Simulation summary

Within DFT (PBEsol), orthorhombic Al2GaN3 in Imm2, #44 (biaxially strained by +2% in the (001) plane) is found to have a volume of 11 Å³ per atom.

Within AK13, orthorhombic Al4HfO10Ti in Amm2, #38 is found to have a mean electronic relative permittivity of 3.462 and a long-wavelength refractive index (mean over directions) of 1.861.

Within DFT-LDA, monoclinic BiSSbSeTe in Cm, #8 is found to have a calculated band gap of 0.3 eV.

trigonal AlAsGa2Sb2 in P3m1, #156 was studied in DFT (PBEsol), where its shear modulus (Hill average) equals 31.59 GPa, its Young's modulus (Hill average) equals 79.78 GPa, its elastic constant C11 equals 101.5 GPa, its elastic constant C12 equals 35.20 GPa, its elastic constant C13 equals 29.52 GPa and its elastic constant C33 equals 112.8 GPa.